DFT results

- Ta3N5 in Cmcm, orthorhombic, Sb incorporated on the Ta sublattice, occupying 8f with 6 N neighbours at an average 2.09 Å: hybrid DFT (HSE06) only stable charge state 0.00 e
- gaseous SiI(NMe2)3⁺, doublet, cation of: tris(dimethylamino)iodosilane: ωB97X-D3(BJ) largest ∠N–Si–N 111 degrees
- low-density amorphous InGaZnO4 (4.75 g/cm³), Zn atom (bonded to 4 O; 3.36 Å from the defect) at an O vacancy holding one H (charge -1; as H on metal; the missing O was bonded to 2 In and 1 Ga; nearest metals Ga at 1.9 Å, In at 2.0 Å, In at 2.2 Å, Zn at 3.3 Å and Zn at 3.4 Å): DFT (r2SCAN) (remark: such values missed their lab check; a learned potential made the glass; the structure isn't a minimum in HSE06; metals trap two of the electrons, and in HSE06 such forms are almost never as stable as charge +1) nuclear quadrupole coupling constant C_Q of ⁶⁷Zn 20.6 MHz, electric field gradient asymmetry parameter 0.64
- amorphous SiO2 film surface with an areal OH density of 4.1/nm², reaction OH* + FC6H4NH2 → C6H5FN* + H2O, cell footprint 1.45 nm²: rev-vdW-DF2//r2SCAN+rVV10 (remark: not checked against measurements; one patch of a glass that a learned potential made; the slab has a lower form) ΔE, separated reactants → adsorbed products -0.36 eV, energy of the separated products relative to the separated reactants 0.12 eV, byproduct desorption energy, E_des 0.47 eV
- dissociative electron attachment to gas-phase MoO2FCl yielding MoO2Cl⁻ + F: ωB97M-V//ωB97X-D3(BJ) (remark: not checked against measurements; a ground state's spin is unsure) thermodynamic threshold energy at 0 K 2.91 eV
- unpassivated silicon (100) in the p(2×2) tilted-dimer structure, Hf atom (bonded to 4 I, and to 2 Si of the surface) of intact adsorbed HfI4, adsorption density 0.85 nm⁻²: r2SCAN+rVV10 distance from Hf to its nearest bonded I neighbour 2.74 Å, maximum Hf–I bond length 3.11 Å, minimum Hf–Si bond distance to the substrate 2.69 Å, longest Hf–Si bond length to the surface 2.70 Å, z coordinate relative to the highest non-hydrogen atom of the slab without adsorbate 2.0 Å
- gas-phase reaction MoI2 → MoI + I: a collision-limit estimate on ωB97M-V//PBE0-D3(BJ) (remark: not checked against measurements) upper bound on log10(k∞/s⁻¹) at 200 °C -10.5, upper bound on log10(k∞/s⁻¹) at 300 °C -6.0, upper bound on log10(k∞/s⁻¹) at 400 °C -2.8
- the gas-phase dissociative electron attachment e⁻ + SiPhF3 → SiF3 + Ph⁻: B2GP-PLYP-D3(BJ)//ωB97X-D3(BJ) (remark: not checked against measurements) thermodynamic threshold energy at 0 K 3.64 eV
- Nb3Se4 in P6_3/m, hexagonal, geometry optimized at the r²SCAN level: r2SCAN+SOC ⟨v_F⟩ 2.71 ×10⁵ m/s
- H at an interstitial site in amorphous In-Ga-Zn oxide (In:Ga:Zn = 4:1:1 at. ratio), N = 174 atoms, sample 1: r2SCAN + transition-state theory (remark: a learned potential made the glass; not checked against measurements) proton-to-deuteron diffusion coefficient ratio at 100 °C 2.5, proton-to-deuteron diffusion coefficient ratio at 200 °C 2.0, proton-to-deuteron diffusion coefficient ratio at 300 °C 1.7, proton-to-deuteron diffusion coefficient ratio at 400 °C 1.6
- gas-phase reaction ZrCp(OtBu)3 → ZrCp(OH)(OtBu)2 + Me2C=CH2: PBE0-D3(BJ) (remark: not checked against measurements) enthalpy of reaction at 298 K 81.0 kJ/mol, ΔS_rxn at 298 K and 1 bar 189 J/(mol K)
- c-BN, Si incorporated on the B sublattice, q = +1, n_def = 1 × 10²⁰ cm⁻³, no scattering by free carriers: HSE06 (partly with r2SCAN force constants) + T-matrix and Boltzmann transport (remark: the same calculation in r2SCAN missed its lab check on dopants that give free carriers; the defect's scattering is probably a little low) average phonon-defect relaxation rate 1/τ at 3 THz, force-constant change only 0.016 ns⁻¹, average phonon-defect relaxation rate 1/τ at 4 THz, force-constant change only 0.052 ns⁻¹, average phonon-defect relaxation rate 1/τ at 6 THz, force-constant change only 0.29 ns⁻¹, average phonon-defect relaxation rate 1/τ at 8 THz, force-constant change only 1.1 ns⁻¹, average phonon-defect relaxation rate 1/τ at 12 THz, force-constant change only 7.2 ns⁻¹, average phonon-defect relaxation rate 1/τ at 16 THz, force-constant change only 36 ns⁻¹
- La3ZrSb5 in P6_3/mcm, hexagonal, geometry optimized at the r²SCAN level: DFT-PBEsol (remark: without dispersion, so weakly bound layers or chains may lie too far apart) specific Sharvin conductance, (0001) plane 0.307 ×10¹⁵ S/m², specific Sharvin conductance, (10-10) plane 0.139 ×10¹⁵ S/m², specific Sharvin conductance, (11-20) plane 0.141 ×10¹⁵ S/m², specific Sharvin conductance, (10-11) plane 0.271 ×10¹⁵ S/m²
- amorphous oxide with a metal composition of In:Ga:Zn = 2:3:1, 36 Ga atoms, sample 1, generated by quenching, no defect introduced: HSE06 on r2SCAN geometries (remark: such values missed their lab check; a learned potential made the glass) site-averaged absolute value of C_Q for ⁷¹Ga (all Ga sites) 16.7 MHz, magnitude of the ⁷¹Ga quadrupole coupling constant C_Q averaged over the 27 atoms with 4 O nearest neighbors 17.0 MHz, magnitude of the ⁷¹Ga quadrupole coupling constant C_Q averaged over the 9 atoms with 5 O nearest neighbors 15.9 MHz
- monoclinic (P21/c) Hf0.5Zr0.5O2 with Ce on 6.25% of the cation sites, clamped to the polar phase's (111) plane at -1% biaxial strain, in its own lowest orientation, one quasi-random Hf15Zr15Ce2O64 cell: r2SCAN+rVV10 (remark: the monoclinic phase is strongly distorted) cell volume normalised by the number of cation sites 35.22 Å³, σ_∥ (mean in-plane stress, tensile positive) 0.0 GPa
- ZnO, vacancy-assisted diffusion of substitutional Si on Zn sites, path: the lowest for long-range travel within one plane, charge 0: hybrid DFT (HSE06) (remark: not checked against measurements) E_m 2.71 eV
- chlorine incorporated in place of oxygen in an amorphous Ga-Zn-O network (Ga-to-Zn ratio of 1 to 2), O site originally coordinated by two Ga (1.83, 1.85 Å) and one Zn (1.99 Å), Fermi level at the CBM, referenced to ½Cl2 and ½O2: DD-PBE0 (remark: a learned potential made the glass; not checked against measurements; one site in one model; includes a lasting rearrangement of the glass) energy of formation for charge state +1 2.76 eV, energy of formation for charge state -1 3.29 eV
- ordered Hf0.5Zr0.5O2 in Cmmm, orthorhombic, C incorporated on the O sublattice, 4g site, 1 × Hf + 2 × Zr at avg. 2.10 Å: hybrid DFT (HSE06) nearest-neighbour C–O distance, charge state +4 1.30 Å, off-center displacement of C (charge state +4) 1.62 Å, nearest-neighbour C–O distance, charge state +3 1.38 Å, off-center displacement of C (charge state +3) 1.47 Å, nearest-neighbour C–Zr distance, charge state -2 2.02 Å, off-center displacement of C (charge state -2) 0.01 Å
- β-Si3N4, Au in an interstitial position, charge -2, spin 1/2, about Cs symmetry, nucleus: Si with 5 N at 1.73 to 2.05 Å, 3.58 Å from the atom with the most spin: hybrid DFT (HSE06) (remark: this charge is never the stable one; the isotropic part lacks core polarization) Si-29 contact hyperfine constant -11.8 MHz, axial component b of the ²⁹Si hyperfine tensor (A∥ = a + 2b) -2.23 MHz
- bare m-HfO2(-111) surface, etch step CH3Cl(g) → CH3 (on 1 O) + Cl (on 1 Hf) (CH3Cl breaking its C-Cl bond), simulation cell with a 1.31 nm² cross-section parallel to the surface: HSE06-D3(BJ)//r2SCAN+rVV10 (remark: not checked against measurements) E(TS) − E(adsorbed state) 1.43 eV, transition state energy with respect to the separated reactants 0.64 eV, activation energy of the reverse reaction 2.60 eV, E_a,overall (largest rise from any state to a later one) 1.43 eV
- gaseous HfCp2Me, name: bis(cyclopentadienyl)(methyl)hafnium: B2GP-PLYP-D3(BJ)//ωB97X-D3(BJ) (remark: not checked against measurements) first vertical ionization energy 5.58 eV, adiabatic ionisation energy 5.56 eV
- otherwise H-covered Si(001)-2×1, with one Ge atom just under the site, reaction Si2H6(g) → SiH3* + SiH3* (dissociative adsorption) at the two atoms of one dimer (bare Si and bare Si), 2.36 nm² cell: HSE06-D3(BJ)//r2SCAN+rVV10 (remark: r2SCAN+rVV10 missed its lab check on barriers) barrier height referenced to the adsorbed state 0.39 eV, E_TS relative to separated reactants -0.25 eV, activation energy of the reverse reaction 2.61 eV, E_a,overall (largest energy increase from any state to a later one) 0.39 eV
- K in Im-3m, r2SCAN structure: LAK + Boltzmann transport with a constant mean free path (remark: the same calculation in r2SCAN missed its lab check) low-field ordinary Hall constant at 295 K (positive if hole-like) -4.78 ×10⁻¹⁰ m³/C
- gaseous [AlH2(OiPr)]2: PBE0-D3(BJ) r(Al-H) between the central atom and the ligand 1.589 Å, r(Al-O) between the central atom and the ligand 1.846 Å, q_IAO of the central Al 0.88 e, q(Al) of the central atom from Bader analysis 2.37 e, r(M···M) between the two central atoms 2.800 Å